Simulation summary

Q: What does PET-OMAD-S (machine-learned potential) give for a freestanding sheet of Bi₂Sb₂TeSe₅?
A: The E_mix (reference: BiSbTe₃ and BiSbSe₃ sheets of the same type) is 21.16 meV/atom.